Calculated properties

Al2Y6N [No. 225]
functional: r²SCAN+rVV10
shear modulus μ: 46 GPa
modulus of elasticity in tension: 112 GPa

AgCuSb2Se4 [P21/m]
functional: r²SCAN+D4
shear modulus μ: 16 GPa
modulus of elasticity in tension: 42 GPa

Sc2SnO [P3121]
functional: r²SCAN
shear modulus μ: 39 GPa
modulus of elasticity in tension: 101 GPa

CdZn7P16 [Pc]
functional: r²SCAN+rVV10
shear modulus μ: 44 GPa
modulus of elasticity in tension: 112 GPa

Sn9Pd6Zr5 [No. 52]
functional: r²SCAN
shear modulus μ: 52 GPa
modulus of elasticity in tension: 134 GPa

nickel monosilicide [No. 63]
functional: r²SCAN
shear modulus μ: 44 GPa
modulus of elasticity in tension: 122 GPa
experiment: NiSi (Pnma): Young's modulus = 132 GPa (average for polycrystalline thin film)

TiLi2GeO5 [No. 129]
functional: r²SCAN+rVV10
shear modulus μ: 58 GPa
modulus of elasticity in tension: 147 GPa

Rh2Ru9CrLa3As36 [No. 147]
functional: r²SCAN
shear modulus μ: 91 GPa
modulus of elasticity in tension: 221 GPa

PuB2O6 [No. 15]
functional: r²SCAN+rVV10
shear modulus μ: 31 GPa
modulus of elasticity in tension: 78 GPa

ordered Mg0.25Zn0.75Se [No. 215]
functional: r²SCAN
shear modulus μ: 26 GPa
modulus of elasticity in tension: 67 GPa

Sc2CaTeO7 [No. 63]
functional: r²SCAN
shear modulus μ: 95 GPa
modulus of elasticity in tension: 237 GPa

Y2AuIn [Fm-3m]
functional: r²SCAN
shear modulus μ: 31 GPa
modulus of elasticity in tension: 82 GPa

silicon monoselenide [No. 63]
functional: r²SCAN+rVV10
shear modulus μ: 20 GPa
modulus of elasticity in tension: 51 GPa

Al7Pd16Th6 [No. 225]
functional: r²SCAN
shear modulus μ: 45 GPa
modulus of elasticity in tension: 120 GPa

LiMgPdSn-type AlCoFeTi
functional: r²SCAN+rVV10
shear modulus μ: 152 GPa
modulus of elasticity in tension: 368 GPa

Hf6Na2P3Te6 [No. 162]
functional: r²SCAN+rVV10
shear modulus μ: 32 GPa
modulus of elasticity in tension: 79 GPa

Hf2SnO5 [P21/c]
functional: r²SCAN
shear modulus μ: 57 GPa
modulus of elasticity in tension: 138 GPa

Zn2Ru2Ti [No. 139]
functional: r²SCAN
shear modulus μ: 63 GPa
modulus of elasticity in tension: 169 GPa

Cu5Pt27 [No. 65]
functional: r²SCAN
shear modulus μ: 78 GPa
modulus of elasticity in tension: 214 GPa

Bi7IrP8O32 [No. 1]
functional: r²SCAN+rVV10
shear modulus μ: 50 GPa
modulus of elasticity in tension: 130 GPa

LuTa3O9 [Pmc21]
functional: r²SCAN
shear modulus μ: 81 GPa
modulus of elasticity in tension: 201 GPa

Zn3K14As6O [No. 148]
functional: r²SCAN+rVV10
shear modulus μ: 7 GPa
modulus of elasticity in tension: 19 GPa

WMoO6 [P21/m]
functional: r²SCAN+U+rVV10
shear modulus μ: 56 GPa
modulus of elasticity in tension: 132 GPa

Ca4Ga7AlO16 [Pmn21]
functional: r²SCAN
shear modulus μ: 106 GPa
modulus of elasticity in tension: 269 GPa